Formula & Symmetry & System & Theory & Remark & Result \\
\hline
(110)-oriented RuIrGeSi surface & P4mm, No. 99 & 8.2 Å thick & DFT (PBEsol) & - & N(E) within ~0.2 eV of E_F 0.562 states/eV per atom \\
PtAuSn2 & P-3m1, No. 164 & - & DFT (PBE) & - & N(E) within ~0.2 eV of E_F 0.470 states/eV per atom; average band velocity magnitude at E_F 7.280 10⁵ m/s \\
NiTe2 & - & (10-10) film, about 10 Å thick, with Cl for the outermost Te & DFT (PBE) & - & N(E) within ~0.2 eV of E_F 0.529 states/eV per atom \\
TaSSe & P6_3mc, No. 186 & atomically thin sheet, layer count 4 & SCAN & - & N(E) within ~0.2 eV of E_F 0.741 states/eV per atom \\
(110)-oriented LaO surface & Fm-3m, No. 225 & 9.0 Å thick & PBE+D3 & - & N(E) within ~0.2 eV of E_F 0.611 states/eV per atom \\
(111)-oriented fcc Au surface & - & 11.8 Å thick & PBEsol+D3(BJ) & - & N(E) within ~0.2 eV of E_F 0.299 states/eV per atom \\
TaNbC2 & P-6m2 & (11-20) surface, 4.5 Å film & DFT (PBEsol) & - & N(E) within ~0.2 eV of E_F 0.599 states/eV per atom \\
(010)-oriented Ag3Zn surface & C2/m, No. 12 & 4.3 Å thick & DFT-LDA & - & N(E) within ~0.2 eV of E_F 0.287 states/eV per atom \\
CuTe & Fm-3m & (110) surface, 3.8 Å film & DFT-LDA & - & N(E) within ~0.2 eV of E_F 1.100 states/eV per atom \\
(10-10)-oriented ThRh2 surface & P6_3/mmc, No. 194 & 12.1 Å thick & r2SCAN meta-GGA & - & N(E) within ~0.2 eV of E_F 0.581 states/eV per atom \\
PdSn & Pnma & (100) surface, 12.3 Å film & SCAN & doubtful & N(E) within ~0.2 eV of E_F 0.354 states/eV per atom \\
Sr2CuO3 & Immm & (001) surface, 6.3 Å film & optB86b-vdW & doubtful & N(E) within ~0.2 eV of E_F 0.112 states/eV per atom \\
CoFe & - & (001) slab, ≈8-Å-thick layer, film plane {110} in the underlying cubic frame & r2SCAN meta-GGA & - & N(E) within ~0.2 eV of E_F 0.780 states/eV per atom; spin polarisation near the Fermi level -67.01 %; largest local magnetic moment (spin contribution) 2.870 μB \\
(001)-oriented WMo surface & Imma, No. 74 & 13.3 Å thick & DFT (PBEsol) & - & N(E) within ~0.2 eV of E_F 0.675 states/eV per atom \\
Zr2Ga & I4/mcm & (100) surface, 13.2 Å film & optB88-vdW & - & N(E) within ~0.2 eV of E_F 0.945 states/eV per atom \\
FeCo2 & - & (0001) slab, thickness ≈ 12 Å, indexed as {111} in the underlying cubic cell, Ir substituted for the outermost Co & DFT (PBEsol) & - & N(E) within ~0.2 eV of E_F 1.350 states/eV per atom; largest local magnetic moment (spin contribution) 2.004 μB \\